Computed values

1. amorphous 1:2:1 indium-gallium-zinc oxide, O atom (neighbours Ga at 1.90 Å (which has 4 O), Ga at 1.90 Å (4 O), Ga at 1.92 Å (3 O); 2.55 Å from the defect) at an O vacancy (charge +1; the missing O was bonded to 1 In, 1 Ga and 1 Zn; nearest metals Ga at 1.9 Å, Zn at 2.3 Å, In at 2.5 Å, Ga at 3.2 Å and Zn at 3.2 Å): LAK on r2SCAN geometries (remark: not checked against measurements; a learned potential made the glass; this form is never the stable one in HSE06) ¹⁷O isotropic hfcc -103 MHz, smallest-magnitude principal component of the oxygen-17 hyperfine interaction -93.0 MHz, intermediate-magnitude principal component of the oxygen-17 hyperfine interaction -94.0 MHz, largest-magnitude ¹⁷O A-tensor principal component -123 MHz
2. amorphous 1:1:2 indium-gallium-zinc oxide, O atom (neighbours Ga at 1.86 Å (which has 4 O), Zn at 1.96 Å (4 O), In at 2.15 Å (3 O); 4.35 Å from the defect) at an O vacancy holding one H (charge 0; as H on metal; the missing O was bonded to 1 In, 1 Ga and 2 Zn; nearest metals Ga at 1.8 Å, Zn at 2.3 Å, In at 2.5 Å, Zn at 2.5 Å and Ga at 3.4 Å): LAK on r2SCAN geometries (remark: not checked against measurements; a learned potential made the glass; this form is never the stable one in HSE06) ¹⁷O isotropic hfcc -47.9 MHz, smallest-magnitude principal component of the oxygen-17 hyperfine interaction -36.4 MHz, intermediate-magnitude principal component of the oxygen-17 hyperfine interaction -36.9 MHz, largest-magnitude ¹⁷O A-tensor principal component -70.6 MHz
3. InGaZnO4 quenched into the amorphous state at 270 K ps⁻¹, O atom (neighbours Ga at 1.88 Å (which has 3 O), Zn at 2.05 Å (5 O), Zn at 2.10 Å (4 O), In at 2.17 Å (6 O); 2.9 Å from the defect) at an O vacancy (charge +1; the missing O was bonded to 1 In, 1 Ga and 2 Zn; nearest metals Ga at 1.6 Å, Zn at 2.1 Å, In at 2.3 Å, Zn at 2.7 Å and Ga at 3.4 Å): r²SCAN (remark: not checked against measurements; a learned potential made the glass; the structure isn't a minimum in HSE06; this form is never the stable one in HSE06) ¹⁷O isotropic hfcc -35.5 MHz, smallest-magnitude principal component of the oxygen-17 hyperfine interaction -23.1 MHz, intermediate-magnitude principal component of the oxygen-17 hyperfine interaction -23.3 MHz, largest-magnitude ¹⁷O A-tensor principal component -60.2 MHz
4. In-Zn-O in the amorphous phase (In:Zn at. ratio 5:1), O atom (neighbours Zn at 1.98 Å (which has 5 O), Zn at 2.07 Å (4 O), Zn at 2.09 Å (5 O), In at 2.20 Å (5 O); 2.34 Å from the defect) with the most spin in its sphere at an O vacancy holding two H (charge +1; as two H on metals; the missing O was bonded to 3 In; nearest metals In at 2.1 Å, In at 2.1 Å, In at 2.2 Å, Zn at 3.3 Å and Zn at 3.4 Å): LAK on r2SCAN geometries (remark: a learned potential made the glass; the structure isn't a minimum in HSE06; this form is never the stable one in HSE06) ¹⁷O isotropic hfcc -59.0 MHz, smallest-magnitude principal component of the oxygen-17 hyperfine interaction -19.0 MHz, intermediate-magnitude principal component of the oxygen-17 hyperfine interaction -20.0 MHz, largest-magnitude ¹⁷O A-tensor principal component -139 MHz
5. In-Ga-O in the amorphous phase (In:Ga at. ratio 1:5), O atom (neighbours Ga at 1.85 Å (which has 4 O), Ga at 1.90 Å (3 O), Ga at 1.96 Å (5 O); 3.2 Å from the defect) at an O vacancy holding one H (charge 0; as H on metal; the missing O was bonded to 1 In and 3 Ga; nearest metals Ga at 1.9 Å, Ga at 2.1 Å, In at 2.3 Å, Ga at 2.3 Å and In at 3.5 Å): r²SCAN (remark: not checked against measurements; a learned potential made the glass; it may ionize in a larger cell; this form is never the stable one in HSE06) ¹⁷O isotropic hfcc -109 MHz, smallest-magnitude principal component of the oxygen-17 hyperfine interaction -100 MHz, intermediate-magnitude principal component of the oxygen-17 hyperfine interaction -101 MHz, largest-magnitude ¹⁷O A-tensor principal component -127 MHz
6. Ga-Zn-O in the amorphous phase (Ga:Zn at. ratio 1:2), O atom (neighbours Zn at 1.93 Å (which has 3 O), Zn at 2.04 Å (4 O), Zn at 2.07 Å (4 O), Zn at 2.11 Å (4 O); 2.14 Å from the defect) at an O vacancy (charge +1; the missing O was bonded to 4 Zn; nearest metals Zn at 1.8 Å, Zn at 2.2 Å, Zn at 2.2 Å, Zn at 2.5 Å and Zn at 3.3 Å): HSE06 on r2SCAN geometries (remark: not checked against measurements; a learned potential made the glass; it may ionize in a larger cell; this form is never the stable one in HSE06) ¹⁷O isotropic hfcc -97.0 MHz, smallest-magnitude principal component of the oxygen-17 hyperfine interaction -87.0 MHz, intermediate-magnitude principal component of the oxygen-17 hyperfine interaction -88.0 MHz, largest-magnitude ¹⁷O A-tensor principal component -117 MHz
7. amorphous 1:3:6 indium-gallium-zinc oxide, O atom (neighbours Ga at 1.90 Å (which has 3 O), Zn at 1.97 Å (4 O), Zn at 2.09 Å (5 O), Zn at 2.20 Å (4 O); 2.43 Å from the defect) at an O vacancy holding one H (charge 0; as H on metal; the missing O was bonded to 1 Ga and 2 Zn; nearest metals Ga at 1.7 Å, Zn at 1.8 Å, Zn at 2.2 Å, Zn at 2.6 Å and Ga at 3.2 Å): r²SCAN (remark: not checked against measurements; a learned potential made the glass; this form is never the stable one in HSE06) ¹⁷O isotropic hfcc -5.5 MHz, smallest-magnitude principal component of the oxygen-17 hyperfine interaction 1.5 MHz, intermediate-magnitude principal component of the oxygen-17 hyperfine interaction 2.0 MHz, largest-magnitude ¹⁷O A-tensor principal component -19.9 MHz
8. Ga-Zn-O in the amorphous phase (Ga:Zn at. ratio 1:1), O atom (neighbours Ga at 1.82 Å (which has 4 O), Ga at 1.84 Å (3 O), Zn at 2.03 Å (4 O); 2.61 Å from the defect) at an O vacancy (charge +1; the missing O was bonded to 2 Ga and 1 Zn; nearest metals Zn at 1.5 Å, Ga at 1.8 Å, Ga at 3.0 Å, Ga at 3.1 Å and Ga at 3.3 Å): HSE06 on r2SCAN geometries (remark: not checked against measurements; a learned potential made the glass; this form is never the stable one in HSE06) ¹⁷O isotropic hfcc -48.9 MHz, smallest-magnitude principal component of the oxygen-17 hyperfine interaction -35.1 MHz, intermediate-magnitude principal component of the oxygen-17 hyperfine interaction -35.7 MHz, largest-magnitude ¹⁷O A-tensor principal component -75.8 MHz
9. In-Ga-O in the amorphous phase (In:Ga at. ratio 1:1), O atom (neighbours Ga at 1.84 Å (which has 4 O), In at 2.02 Å (3 O), In at 2.25 Å (5 O); 4.25 Å from the defect) at interstitial H (charge 0; as a hydroxyl; nearest metals Ga at 2.4 Å, Ga at 2.6 Å, In at 2.7 Å, In at 2.8 Å and Ga at 2.8 Å): r²SCAN (remark: not checked against measurements; a learned potential made the glass; this form is never the stable one in HSE06) ¹⁷O isotropic hfcc -42.1 MHz, smallest-magnitude principal component of the oxygen-17 hyperfine interaction -31.8 MHz, intermediate-magnitude principal component of the oxygen-17 hyperfine interaction -32.3 MHz, largest-magnitude ¹⁷O A-tensor principal component -62.2 MHz
10. In-Zn-O in the amorphous phase (In:Zn at. ratio 1:1), O atom (neighbours Zn at 1.91 Å (which has 4 O), Zn at 2.06 Å (4 O), In at 2.10 Å (5 O), In at 2.27 Å (6 O); H at 2.20 Å; 2.2 Å from the defect) at interstitial H (charge 0; as H on metal; nearest metals Zn at 1.6 Å, Zn at 1.9 Å, In at 2.4 Å, Zn at 3.1 Å and Zn at 3.2 Å): r²SCAN (remark: a learned potential made the glass; the structure isn't a minimum in HSE06; this form is never the stable one in HSE06) ¹⁷O isotropic hfcc -24.5 MHz, smallest-magnitude principal component of the oxygen-17 hyperfine interaction -3.6 MHz, intermediate-magnitude principal component of the oxygen-17 hyperfine interaction -3.9 MHz, largest-magnitude ¹⁷O A-tensor principal component -65.9 MHz
11. amorphous 5:1:3 indium-gallium-zinc oxide, O atom (neighbours Ga at 1.90 Å (which has 4 O), Zn at 1.99 Å (4 O), Zn at 2.14 Å (3 O), In at 2.19 Å (5 O); 3.0 Å from the defect) at an O vacancy (charge +1; the missing O was bonded to 2 In and 2 Zn; nearest metals Zn at 2.0 Å, Zn at 2.0 Å, In at 2.5 Å, In at 2.7 Å and Zn at 2.8 Å): HSE06 on r2SCAN geometries (remark: not checked against measurements; a learned potential made the glass; it may ionize in a larger cell; this form is never the stable one in HSE06) ¹⁷O isotropic hfcc -80.7 MHz, smallest-magnitude principal component of the oxygen-17 hyperfine interaction -73.3 MHz, intermediate-magnitude principal component of the oxygen-17 hyperfine interaction -73.5 MHz, largest-magnitude ¹⁷O A-tensor principal component -95.4 MHz
12. Ga-Zn-O in the amorphous phase (Ga:Zn at. ratio 1:5), O atom (neighbours Zn at 1.94 Å (which has 3 O), Zn at 1.96 Å (4 O), Zn at 1.97 Å (4 O), Zn at 2.06 Å (4 O); 3.21 Å from the defect) at an O vacancy (charge +1; the missing O was bonded to 4 Zn; nearest metals Zn at 1.8 Å, Zn at 2.0 Å, Zn at 2.2 Å, Zn at 2.7 Å and Zn at 3.6 Å): LAK on r2SCAN geometries (remark: not checked against measurements; a learned potential made the glass; this form is never the stable one in HSE06) ¹⁷O isotropic hfcc -38.3 MHz, smallest-magnitude principal component of the oxygen-17 hyperfine interaction -29.7 MHz, intermediate-magnitude principal component of the oxygen-17 hyperfine interaction -29.9 MHz, largest-magnitude ¹⁷O A-tensor principal component -55.3 MHz
13. amorphous 3:1:2 indium-gallium-zinc oxide, O atom (neighbours Zn at 1.95 Å (which has 4 O), Ga at 2.14 Å (5 O), In at 2.19 Å (6 O), In at 2.24 Å (6 O); H at 2.24 Å; 2.24 Å from the defect) at interstitial H (charge 0; as H on metal; nearest metals Zn at 1.7 Å, In at 2.6 Å, In at 2.7 Å, Zn at 3.0 Å and Ga at 3.0 Å): HSE06 on r2SCAN geometries (remark: a learned potential made the glass; the structure isn't a minimum in HSE06; this form is never the stable one in HSE06) ¹⁷O isotropic hfcc -33.9 MHz, smallest-magnitude principal component of the oxygen-17 hyperfine interaction -17.4 MHz, intermediate-magnitude principal component of the oxygen-17 hyperfine interaction -17.7 MHz, largest-magnitude ¹⁷O A-tensor principal component -66.5 MHz
14. In-Zn-O in the amorphous phase (In:Zn at. ratio 1:5), O atom (neighbours Zn at 1.97 Å (which has 4 O), Zn at 2.04 Å (4 O), In at 2.11 Å (5 O), Zn at 2.18 Å (4 O); H at 2.18 Å; 2.18 Å from the defect) at interstitial H (charge 0; as H on metal; nearest metals Zn at 1.6 Å, Zn at 1.8 Å, In at 2.7 Å, Zn at 2.9 Å and Zn at 2.9 Å): r²SCAN (remark: a learned potential made the glass; the structure isn't a minimum in HSE06; this form is never the stable one in HSE06) ¹⁷O isotropic hfcc -47.0 MHz, smallest-magnitude principal component of the oxygen-17 hyperfine interaction -24.0 MHz, intermediate-magnitude principal component of the oxygen-17 hyperfine interaction -24.0 MHz, largest-magnitude ¹⁷O A-tensor principal component -92.0 MHz
15. Ga-Zn-O in the amorphous phase (Ga:Zn at. ratio 5:1), O atom (neighbours Ga at 1.82 Å (which has 4 O), Ga at 1.97 Å (6 O), Ga at 2.01 Å (4 O); 2.64 Å from the defect) at an O vacancy (charge +1; the missing O was bonded to 3 Ga; nearest metals Ga at 1.9 Å, Ga at 2.1 Å, Ga at 2.2 Å, Zn at 2.9 Å and Ga at 3.0 Å): r²SCAN (remark: not checked against measurements; a learned potential made the glass; it may ionize in a larger cell; this form is never the stable one in HSE06) ¹⁷O isotropic hfcc -90.0 MHz, smallest-magnitude principal component of the oxygen-17 hyperfine interaction -81.0 MHz, intermediate-magnitude principal component of the oxygen-17 hyperfine interaction -81.0 MHz, largest-magnitude ¹⁷O A-tensor principal component -107 MHz
16. glassy Ga2O3, O atom (neighbours Ga at 1.80 Å (which has 4 O), Ga at 1.81 Å (5 O), Ga at 1.93 Å (5 O); H at 2.21 Å; 2.21 Å from the defect) at interstitial H (charge 0; as H on metal; nearest metals Ga at 1.8 Å, Ga at 2.2 Å, Ga at 2.6 Å, Ga at 2.8 Å and Ga at 3.4 Å): r²SCAN (remark: a learned potential made the glass; this form is never the stable one in HSE06) ¹⁷O isotropic hfcc -29.6 MHz, smallest-magnitude principal component of the oxygen-17 hyperfine interaction -20.7 MHz, intermediate-magnitude principal component of the oxygen-17 hyperfine interaction -20.8 MHz, largest-magnitude ¹⁷O A-tensor principal component -47.3 MHz
17. amorphous In-Ga-Zn oxide (In:Ga:Zn = 4:2:3), O atom (neighbours In at 2.12 Å (which has 5 O), In at 2.16 Å (4 O), In at 2.22 Å (6 O), In at 2.47 Å (6 O); 2.79 Å from the defect) at an O vacancy (charge +1; the missing O was bonded to 3 In and 1 Zn; nearest metals Zn at 2.0 Å, In at 2.1 Å, In at 2.6 Å, In at 3.1 Å and Zn at 3.6 Å): r²SCAN (remark: not checked against measurements; a learned potential made the glass; it may ionize in a larger cell; this form is never the stable one in HSE06) ¹⁷O isotropic hfcc -110 MHz, smallest-magnitude principal component of the oxygen-17 hyperfine interaction -98.0 MHz, intermediate-magnitude principal component of the oxygen-17 hyperfine interaction -99.0 MHz, largest-magnitude ¹⁷O A-tensor principal component -135 MHz
18. amorphous 2:3:1 indium-gallium-zinc oxide, O atom (neighbours Ga at 1.81 Å (which has 3 O), Ga at 1.86 Å (4 O), In at 2.23 Å (6 O); 3.09 Å from the defect) at an O vacancy (charge +1; the missing O was bonded to 2 In and 2 Ga; nearest metals Ga at 1.9 Å, In at 2.0 Å, In at 2.6 Å, Ga at 2.7 Å and Zn at 3.0 Å): HSE06 on r2SCAN geometries (remark: not checked against measurements; a learned potential made the glass; this form is never the stable one in HSE06) ¹⁷O isotropic hfcc -54.0 MHz, smallest-magnitude principal component of the oxygen-17 hyperfine interaction -37.0 MHz, intermediate-magnitude principal component of the oxygen-17 hyperfine interaction -37.7 MHz, largest-magnitude ¹⁷O A-tensor principal component -87.3 MHz
19. amorphous 1:3:2 indium-gallium-zinc oxide, O atom (neighbours Ga at 1.84 Å (which has 4 O), Ga at 2.05 Å (6 O), In at 2.16 Å (5 O); 3.23 Å from the defect) at an O vacancy (charge +1; the missing O was bonded to 1 In and 2 Zn; nearest metals In at 2.0 Å, Zn at 2.0 Å, Zn at 2.5 Å, In at 3.4 Å and In at 3.4 Å): r²SCAN (remark: not checked against measurements; a learned potential made the glass; this form is never the stable one in HSE06) ¹⁷O isotropic hfcc -33.0 MHz, smallest-magnitude principal component of the oxygen-17 hyperfine interaction -23.7 MHz, intermediate-magnitude principal component of the oxygen-17 hyperfine interaction -23.8 MHz, largest-magnitude ¹⁷O A-tensor principal component -51.6 MHz
20. Ga-Zn-O in the amorphous phase (Ga:Zn at. ratio 2:1), O atom (neighbours Ga at 1.85 Å (which has 5 O), Ga at 1.90 Å (4 O), Ga at 1.93 Å (3 O); 3.27 Å from the defect) at an O vacancy (charge +1; the missing O was bonded to 3 Ga; nearest metals Ga at 1.7 Å, Ga at 2.4 Å, Zn at 3.3 Å, Zn at 3.4 Å and Ga at 3.5 Å): r²SCAN (remark: not checked against measurements; a learned potential made the glass; this form is never the stable one in HSE06) ¹⁷O isotropic hfcc -63.9 MHz, smallest-magnitude principal component of the oxygen-17 hyperfine interaction -53.2 MHz, intermediate-magnitude principal component of the oxygen-17 hyperfine interaction -53.3 MHz, largest-magnitude ¹⁷O A-tensor principal component -85.2 MHz
21. In-Zn-O in the amorphous phase (In:Zn at. ratio 1:2), O atom (neighbours Zn at 1.96 Å (which has 4 O), Zn at 2.01 Å (4 O), In at 2.09 Å (4 O), In at 2.35 Å (5 O); 2.66 Å from the defect) at an O vacancy (charge +1; the missing O was bonded to 2 In and 2 Zn; nearest metals In at 2.0 Å, Zn at 2.1 Å, In at 2.2 Å, Zn at 2.9 Å and Zn at 3.5 Å): LAK on r2SCAN geometries (remark: not checked against measurements; a learned potential made the glass; it may ionize in a larger cell; this form is never the stable one in HSE06) ¹⁷O isotropic hfcc -53.2 MHz, smallest-magnitude principal component of the oxygen-17 hyperfine interaction -45.7 MHz, intermediate-magnitude principal component of the oxygen-17 hyperfine interaction -45.8 MHz, largest-magnitude ¹⁷O A-tensor principal component -68.1 MHz
22. In-Ga-O in the amorphous phase (In:Ga at. ratio 1:2), O atom (neighbours Ga at 1.86 Å (which has 5 O), Ga at 1.90 Å (5 O), In at 2.12 Å (4 O); 3.18 Å from the defect) at an O vacancy (charge +1; the missing O was bonded to 1 In and 3 Ga; nearest metals In at 2.0 Å, Ga at 2.1 Å, Ga at 2.2 Å, Ga at 2.4 Å and Ga at 3.1 Å): LAK on r2SCAN geometries (remark: not checked against measurements; a learned potential made the glass; this form is never the stable one in HSE06) ¹⁷O isotropic hfcc -88.0 MHz, smallest-magnitude principal component of the oxygen-17 hyperfine interaction -76.0 MHz, intermediate-magnitude principal component of the oxygen-17 hyperfine interaction -77.0 MHz, largest-magnitude ¹⁷O A-tensor principal component -113 MHz
23. amorphous 2:1:2 indium-gallium-zinc oxide, O atom (neighbours Ga at 1.83 Å (which has 5 O), Zn at 1.88 Å (4 O), In at 2.12 Å (6 O); 2.44 Å from the defect) at interstitial H (charge 0; as H on metal; nearest metals Zn at 1.7 Å, Zn at 2.0 Å, In at 3.1 Å, Ga at 3.1 Å and Zn at 3.3 Å): HSE06 on r2SCAN geometries (remark: a learned potential made the glass; the structure isn't a minimum in HSE06; this form is never the stable one in HSE06) ¹⁷O isotropic hfcc -38.0 MHz, smallest-magnitude principal component of the oxygen-17 hyperfine interaction -9.0 MHz, intermediate-magnitude principal component of the oxygen-17 hyperfine interaction -9.0 MHz, largest-magnitude ¹⁷O A-tensor principal component -96.0 MHz
24. amorphous 2:1:1 indium-gallium-zinc oxide, O atom (neighbours Ga at 1.90 Å (which has 3 O), Zn at 2.02 Å (4 O), In at 2.21 Å (6 O), In at 2.22 Å (6 O); 2.51 Å from the defect) at an O vacancy (charge +1; the missing O was bonded to 1 In and 2 Ga; nearest metals Ga at 1.8 Å, In at 2.0 Å, Ga at 2.2 Å, Zn at 3.4 Å and In at 3.6 Å): r²SCAN (remark: not checked against measurements; a learned potential made the glass; this form is never the stable one in HSE06) ¹⁷O isotropic hfcc -44.6 MHz, smallest-magnitude principal component of the oxygen-17 hyperfine interaction -36.6 MHz, intermediate-magnitude principal component of the oxygen-17 hyperfine interaction -36.7 MHz, largest-magnitude ¹⁷O A-tensor principal component -60.4 MHz
25. amorphous 1:1:4 indium-gallium-zinc oxide, O atom (neighbours Ga at 1.84 Å (which has 3 O), Zn at 1.96 Å (4 O), Zn at 1.97 Å (4 O), Zn at 2.16 Å (4 O); 2.79 Å from the defect) at an O vacancy (charge +1; the missing O was bonded to 2 Ga and 2 Zn; nearest metals Ga at 1.8 Å, Ga at 1.9 Å, Zn at 2.5 Å, Zn at 2.7 Å and Zn at 3.3 Å): HSE06 on r2SCAN geometries (remark: not checked against measurements; a learned potential made the glass; it may ionize in a larger cell; this form is never the stable one in HSE06) ¹⁷O isotropic hfcc -58.2 MHz, smallest-magnitude principal component of the oxygen-17 hyperfine interaction -47.9 MHz, intermediate-magnitude principal component of the oxygen-17 hyperfine interaction -48.2 MHz, largest-magnitude ¹⁷O A-tensor principal component -78.4 MHz
26. In-Ga-O in the amorphous phase (In:Ga at. ratio 3:1), O atom (neighbours Ga at 1.90 Å (which has 3 O), In at 2.14 Å (5 O), In at 2.23 Å (6 O), In at 2.49 Å (6 O); 2.81 Å from the defect) at an O vacancy (charge +1; the missing O was bonded to 2 In and 1 Ga; nearest metals Ga at 2.0 Å, In at 2.3 Å, In at 2.4 Å, Ga at 2.9 Å and In at 3.5 Å): r²SCAN (remark: not checked against measurements; a learned potential made the glass; it may ionize in a larger cell; this form is never the stable one in HSE06) ¹⁷O isotropic hfcc -66.9 MHz, smallest-magnitude principal component of the oxygen-17 hyperfine interaction -61.2 MHz, intermediate-magnitude principal component of the oxygen-17 hyperfine interaction -61.5 MHz, largest-magnitude ¹⁷O A-tensor principal component -77.9 MHz